Computed values

gas-phase dissociative ionization e⁻ + Te(OH)(OtBu) → Te(OtBu) + OH⁺ + 2 e⁻ by B2GP-PLYP-D3(BJ)//ωB97X-D3(BJ) (remark: not checked against measurements) => thermochemical threshold energy at 0 K 15.75 eV
gas-phase dissociative electron attachment e⁻ + SbH(tBu)2 → SbH(tBu)⁻ + tBu by B2GP-PLYP-D3(BJ)//ωB97X-D3(BJ) (remark: not checked against measurements) => thermochemical threshold energy at 0 K 0.86 eV
gas-phase ion-pair formation e⁻ + SiMe2(OtBu) → SiMe(OtBu)⁺ + CH3⁻ + e⁻ by CCSD(T)//ωB97X-D3(BJ) (remark: not checked against measurements) => thermochemical threshold energy at 0 K 9.78 eV
gas-phase dissociative electron attachment e⁻ + SiH3(NsBu2) → SiH3 + NsBu2⁻ by CCSD(T)//ωB97X-D3(BJ) (remark: not checked against measurements) => thermochemical threshold energy at 0 K 2.82 eV
gas-phase dissociative ionization e⁻ + GeHEt3 → GeHEt2⁺ + C2H5 + 2 e⁻ by CCSD(T)//ωB97X-D3(BJ) (remark: not checked against measurements) => thermochemical threshold energy at 0 K 9.90 eV
gas-phase dissociative ionization e⁻ + CoCp(C2Me2) → CoCp + MeC≡CMe⁺ + 2 e⁻, C2Me2: 2-butyne by B2GP-PLYP-D3(BJ)//ωB97X-D3(BJ) (remark: not checked against measurements; a ground state's spin is unsure; spin-contaminated) => thermochemical threshold energy at 0 K 10.96 eV
gas-phase dissociative electron attachment e⁻ + NbCl5(SMe2) → NbCl5⁻ + Me2S by ωB97M-V//ωB97X-D3(BJ) (remark: not checked against measurements) => thermochemical threshold energy at 0 K -2.56 eV
gas-phase dissociative electron attachment e⁻ + SeH(NEt2) → Se(NEt2)⁻ + H by ωB97M-V//ωB97X-D3(BJ) (remark: not checked against measurements) => thermochemical threshold energy at 0 K 1.22 eV
gas-phase ion-pair formation e⁻ + La(NHMe)3 → La(NHMe)2⁺ (rearranged) + NHMe⁻ + e⁻ by B2GP-PLYP-D3(BJ)//ωB97X-D3(BJ) (remark: not checked against measurements) => thermochemical threshold energy at 0 K 7.99 eV
gas-phase ion-pair formation e⁻ + YH(tBu)2 → YH(tBu)⁺ + tBu⁻ + e⁻ by r2SCAN-D4//ωB97X-D3(BJ) (remark: not checked against measurements) => thermochemical threshold energy at 0 K 7.88 eV
the gas-phase dissociative electron attachment e⁻ + NbCl4(NEtMe) → NbCl3(NEtMe) + Cl⁻ by ωB97M-V//ωB97X-D3(BJ) (remark: not checked against measurements) => thermochemical threshold energy at 0 K -0.65 eV
gas-phase dissociative ionization e⁻ + IrCp(CO)(thf) → IrCp(CO) + THF⁺ + 2 e⁻, thf: tetrahydrofuran by ωB97M-V//ωB97X-D3(BJ) (remark: not checked against measurements; a ground state's spin is unsure) => thermochemical threshold energy at 0 K 10.38 eV
the gas-phase dissociative ionization e⁻ + Fe(CO)4(N2) → Fe(CO)3(N2)⁺ + CO + 2 e⁻ by r2SCAN-D4//ωB97X-D3(BJ) (remark: the double hybrid and the other functionals disagree; a ground state's spin is unsure) => thermochemical threshold energy at 0 K 9.40 eV
the gas-phase dissociative ionization e⁻ + Ga(OH)(Me-amd)2 → Ga(Me-amd)2 + OH⁺ + 2 e⁻, Me-amd: N,N'-dimethylacetamidinato by r2SCAN-D4//ωB97X-D3(BJ) (remark: not checked against measurements) => thermochemical threshold energy at 0 K 17.42 eV
gas-phase ion-pair formation e⁻ + PdCp(OH) → PdCp⁺ + OH⁻ + e⁻ by CCSD(T)//ωB97X-D3(BJ) (remark: not checked against measurements; a ground state's spin is unsure) => thermochemical threshold energy at 0 K 7.94 eV
GeCl3⁻ + GeH3 channel of dissociative attachment to Ge(GeH3)Cl3 in the gas phase by CCSD(T)//ωB97X-D3(BJ) (remark: not checked against measurements) => thermochemical threshold energy at 0 K -0.89 eV
gas-phase dissociative ionization e⁻ + PGMEA → CH3OCH2CHCH3⁺ (rearranged) + OAc + 2 e⁻, parent molecule: 1-methoxy-2-propyl acetate by CCSD(T)//ωB97X-D3(BJ) => thermochemical threshold energy at 0 K 9.87 eV
gas-phase ion-pair formation e⁻ + MnCp(CO)(SMe2) → MnCp(CO)⁻ + Me2S⁺ + e⁻ by r2SCAN-D4//ωB97X-D3(BJ) (remark: not checked against measurements) => thermochemical threshold energy at 0 K 8.59 eV
gas-phase ion-pair formation e⁻ + AlCl2(OtBu) → AlCl(OtBu)⁺ (rearranged) + Cl⁻ + e⁻ by CCSD(T)//ωB97X-D3(BJ) (remark: not checked against measurements) => thermochemical threshold energy at 0 K 8.52 eV
gas-phase dissociative ionization e⁻ + Hf(OMe)4(py) → Hf(OMe)4 + pyridine⁺ + 2 e⁻, py: pyridine by ωB97M-V//ωB97X-D3(BJ) (remark: not checked against measurements) => thermochemical threshold energy at 0 K 9.79 eV
reaction AsH2(NiPr2)(g) + e⁻ → AsH(NiPr2)⁻(g) + H(g) by ωB97M-V//ωB97X-D3(BJ) (remark: not checked against measurements) => thermochemical threshold energy at 0 K 1.87 eV
reaction ReI5(g) + e⁻ → ReI4⁻(g) + I(g) by CCSD(T)//ωB97X-D3(BJ) (remark: not checked against measurements; a large triples correction) => thermochemical threshold energy at 0 K -2.09 eV
the gas-phase dissociative electron attachment e⁻ + ScH(OiPr)2 → Sc(OiPr)2⁻ + H by ωB97M-V//ωB97X-D3(BJ) (remark: not checked against measurements) => thermochemical threshold energy at 0 K 2.43 eV
the gas-phase dissociative electron attachment e⁻ + Co(EtCp)F → CoF + EtCp⁻ by r2SCAN-D4//ωB97X-D3(BJ) (remark: not checked against measurements; a ground state's spin is unsure) => thermochemical threshold energy at 0 K 1.96 eV
hfac⁺ (rearranged) + Mg(OH) + 2 e⁻ dissociative-ionization channel of e⁻ + Mg(OH)(hfac) in the gas phase, hfac: hexafluoroacetylacetonato by B2GP-PLYP-D3(BJ)//ωB97X-D3(BJ) (remark: not checked against measurements) => thermochemical threshold energy at 0 K 15.49 eV
gas-phase dissociative ionization e⁻ + SH(NMe2) → SH + NMe2⁺ (rearranged) + 2 e⁻ by ωB97M-V//ωB97X-D3(BJ) (remark: not checked against measurements) => thermochemical threshold energy at 0 K 8.29 eV
gas-phase dissociative ionization e⁻ + Se(NHMe)(NEtMe) → Se(NHMe) + NEtMe⁺ (rearranged) + 2 e⁻ by ωB97M-V//ωB97X-D3(BJ) (remark: not checked against measurements) => thermochemical threshold energy at 0 K 7.01 eV
the gas-phase dissociative electron attachment e⁻ + Nb(O)HEt2 → Nb(O)HEt + C2H5⁻ by CCSD(T)//ωB97X-D3(BJ) (remark: not checked against measurements; some of this molecule's thresholds have a large triples correction) => thermochemical threshold energy at 0 K 3.13 eV
electron-impact cracking of WOF4(AsH3) gas to WOF3(AsH3)⁺ + F + 2e⁻ by CCSD(T)//ωB97X-D3(BJ) (remark: not checked against measurements; some of this molecule's thresholds have a large triples correction) => thermochemical threshold energy at 0 K 12.64 eV
gas-phase dissociative ionization e⁻ + MgH(NEt2) → MgH + NEt2⁺ (rearranged) + 2 e⁻ by PBE0-D3(BJ)//ωB97X-D3(BJ) (remark: not checked against measurements) => thermochemical threshold energy at 0 K 8.02 eV
gas-phase dissociative ionization e⁻ + SiBr(OMe)3 → SiBr(OMe)2⁺ + OCH3 + 2 e⁻ by CCSD(T)//ωB97X-D3(BJ) (remark: not checked against measurements) => thermochemical threshold energy at 0 K 11.87 eV
gas-phase dissociative ionization e⁻ + MnCp(CO)(NH3) → Mn(CO)(NH3) + Cp⁺ + 2 e⁻ by ωB97M-V//ωB97X-D3(BJ) (remark: not checked against measurements; a ground state's spin is unsure; spin-contaminated) => thermochemical threshold energy at 0 K 11.55 eV